crystal & space group & case & method & remark & result \\
\hline
copper & Fm$\bar{3}$m & Mo randomly substituted for Cu, c = 5.8/100 per lattice site, FM starting guess & GGA-PBEsol & relaxed without spin & density 9.36 g/cm³; volume change from the perfect crystal with as many sites (uncertain by 0.5 points or more) 3.0 % \\
copper dialuminide & I4/mcm & Zn randomly substituted for Al, c = 11.9/100 per lattice site, or 18% relative to Al sites only & GGA-PBEsol & - & density 5.07 g/cm³; volume change from the perfect crystal with as many sites (uncertain by 0.5 points or more) -1.1 % \\
solid Ru(C9H15N2Si)2(cod) (C9H15N2Si has SMILES Cc1cc[n-]c(=N[Si](C)(C)C)c1) & - & molecular crystal, sp. gr. C2/c, Z(primitive) = 4 & rev-vdW-DF2 & - & density 1.394 g/cm³; lattice constant along the unique axis 15.945 Å \\
scandium trialuminide & Pm$\bar{3}$m & Zr randomly substituted for Sc, c = 12.0/100 per lattice site, or 48% relative to Sc sites only & GGA-PBEsol & - & density 3.64 g/cm³; volume change from the perfect crystal with as many sites (uncertain by 0.5 points or more) -0.3 % \\
triniobium aluminide & Pm$\bar{3}$n & antisite mixing between the sublattices, degree of long-range order η = 0.75, 1 for perfect order, 0 for a random alloy & GGA-PBEsol & - & density 7.34 g/cm³; volume change from the perfect crystal with as many sites (uncertain by 0.5 points or more) 0.4 % \\
solid Ru(C17H29)(CO)2H (C17H29 has SMILES CC(C)c1c[c-](C(C)C)c(C(C)C)c1C(C)C) & - & C2/c molecular crystal, primitive cell of 4 formula units, disorder represented by an ordered model & rev-vdW-DF2 & - & density 1.404 g/cm³; lattice constant along the unique axis 15.895 Å; lowest optical phonon wavenumber at Γ 32 cm-1 \\
Gd-doped polar orthorhombic HfO$_{2}$ (Pca2₁) with Gd on 12.5% of cation sites and charge-compensating vacancies on 3.12% of O sites & - & (111) film, 0% epitaxial strain, one Hf$_{28}$Gd$_{4}$O$_{62}$ SQS supercell & r²SCAN+rVV10 & - & density 10.065 g/cm³; effective polar phonon frequency 288 cm-1 \\
m-phase Hf$_{0.5}$Zr$_{0.5}$O$_{2}$ (P21/c) containing calcium at 6.25% and tantalum at 12.5% of all cations & - & no applied stress, one SQS realization with cell contents Hf$_{13}$Zr$_{13}$Ta$_{4}$Ca$_{2}$O$_{64}$ & r²SCAN+rVV10 & - & density 8.013 g/cm³; effective polar phonon frequency 342 cm-1 \\
tetragonal (P42/nmc) Hf0.25Zr0.75O2 with Ti on 6.25% of the cation sites & - & stress-free, one quasi-random Zr23Hf7Ti2O64 cell & r²SCAN+rVV10 & - & density 6.950 g/cm³ \\